Calculated properties

According to BEEF-vdW, on RPBE's structures, the rhombohedral Au6SnZn8(11-23) surface in R-3, No. 148 has a BEEF-vdW-computed energy of adsorption for OH of 0.18 eV, a Cl adsorption energy (BEEF-vdW) of -0.79 eV and a chlorine adsorption energy minus OH adsorption energy calculated with the BEEF-vdW functional of -0.97 eV.
At the PET-OMat, by classical dynamics level, τ-Al2B6Co21 (element: B, temperature: 1200, vacancies: 2) (remark: an upper limit) shows a log10 B self-diffusivity (or upper limit) in MD simulations with a universal machine-learned force field at T = 1200 K and 2% B-site vacancy concentration of -7.86 cm²/s.
At the DFT (r2SCAN) level, the orthorhombic Ge3RhSm2(110) surface in Fmmm, No. 69 shows a workfunction of 3.85 eV.
According to DFT-PBEsol, cubic CoTi in Pm-3m, No. 221 has an average surface energy γ_avg of the Wulff particle of 2.007 J/m^2, a Wulff shape flatness of 1, an elongation of the crystal's equilibrium form of 1, a Wadell sphericity of the Wulff polyhedron of 0.91 and a formation energy of a 5 nm nanoparticle of -0.194 eV/atom.
At the an optimally tuned hybrid (PBE-based) level, rhombohedral ordered ZnTe0.25Se0.75 in R3m, No. 160 shows a tuned short-range exact-exchange admixture of 35.8 % and a quadratic spread of the Wannier function used to tune the functional of 3.51 Å².
According to DFT (r2SCAN), tetragonal CoMo2 in I4/mcm, No. 140 has a maximum atomic magnetic moment μ_max of 0.77 Bohr magnetons, a saturation magnetisation μ_0M_s of 0.00 T, an abs((N_↑ − N_↓)/(N_↑ + N_↓)) at E_F of 0.00 % and an E(lowest non-FM order) − E(FM) of -12 meV per magnetic atom.
At the DFT (r2SCAN) level, the perovskite O3RhSc(201) surface shows a γ_surf of 1.87 J/m^2.
According to DFT (r2SCAN), trigonal Rh2Sn2Ti in P-3m1, No. 164 has a shear modulus μ of 63 GPa and a Young's modulus E of 166 GPa.
At the DFT (r2SCAN) level, tetragonal Nb21S8 in I4/m, No. 87 shows an elongation of the crystal's equilibrium form of 1.15, a Wulff shape flatness of 1, a dominant facet family's share of the equilibrium crystal shape (ECS) area of 20 %, an average surface energy γ_avg of the Wulff particle of 1.821 J/m^2, a formation energy of a 5 nm nanoparticle of -0.434 eV/atom and a Wadell sphericity of the Wulff polyhedron of 0.96.
According to r2SCAN+rVV10, orthorhombic CaCuIn3 in Pnma, No. 62 has an elongation of the crystal's equilibrium form of 1.03, a Wulff shape flatness of 1, a dominant facet family's share of the equilibrium crystal shape (ECS) area of 25 %, an average surface energy γ_avg of the Wulff particle of 0.896 J/m^2, a formation energy of a 5 nm nanoparticle of -0.183 eV/atom and a Wadell sphericity of the Wulff polyhedron of 0.96.
According to DFT (r2SCAN), the (100) surface of Fe2RhB2 in P4/mbm has a workfunction of 4.71 eV.
At the r2SCAN+U level, La4Co3O9 in Pnma shows an atomic volume of 13.8 Å^3/atom.
At the DFT (r2SCAN) level, orthorhombic BeMgO2 in Pna2_1, No. 33 shows a magnetization M of 0.00 Bohr magnetons per atom.
At the DFT (r2SCAN) level, the cubic InPt6Sn(110) surface in Fm-3m, No. 225 shows a γ_surf of 1.65 J/m^2.
At the DFT (r2SCAN) level, orthorhombic Al5Pd3Y2 in Ibam, No. 72 shows an elongation of the crystal's equilibrium form of 1.02, a Wulff shape flatness of 1.06, a dominant facet family's share of the equilibrium crystal shape (ECS) area of 21 %, an average surface energy γ_avg of the Wulff particle of 1.484 J/m^2, a formation energy of a 5 nm nanoparticle of -0.621 eV/atom and a Wadell sphericity of the Wulff polyhedron of 0.96.
At the RPA on RPBE's orbitals, for r2SCAN+rVV10's lowest face level, TiPt2Cu in I4/mmm shows a RPA surface energy of 2.26 J/m^2.
According to r2SCAN+rVV10, the (001) surface of HgCdSe2 in P-4m2 has a γ_surf of 0.25 J/m^2.
According to DFT-PBEsol, B2 IrAl in Pm-3m has a ρ_calc of 13.63 g cm⁻³, an energy relative to competing phases of -123 meV atom⁻¹ and a Fermi-level density of states of 0.20 per eV per atom. Measurements on IrAl (Pm-3m) find a density of 13.709 g/cm³ (X-ray).
At the DFT (r2SCAN) level, tetragonal Bi8Gd4Ni3 in P-4m2, No. 115 shows a maximum atomic magnetic moment μ_max of 7.12 Bohr magnetons, a saturation magnetisation μ_0M_s of 0.00 T, an abs((N_↑ − N_↓)/(N_↑ + N_↓)) at E_F of 0.00 % and an E(lowest non-FM order) − E(FM) of -11 meV per magnetic atom.
According to DFT (r2SCAN), orthorhombic Ac2Ga5Ir3 in Ibam, No. 72 has an atomic volume of 19.9 Å^3/atom.
According to r2SCAN (on a learned potential's structures, which DFT didn't relax again where its forces were small, with any size correction from that potential's own relaxations), SnGe3O8 in Immm has a migration energy E_m of H_i along the easiest route of 0.651 eV.
According to DFT-PBEsol, cubic Hg2NTi4 in Fd-3m, No. 227 has a formation energy from the elements of -0.55 eV/atom.
According to DFT (r2SCAN), a neutral Co-site vacancy in hexagonal Al10CoRh3 in P6_3/mmc, No. 194 (Co-rich) has a formation energy E_f of 1.68 eV.
According to HSE06 with spin-orbit coupling where it matters, averaged at 300 K, over all directions, tetragonal Cu2MgSnTe4 in I-42m, No. 121 has an average effective mass of holes with the HSE06 hybrid functional of 0.47 m₀.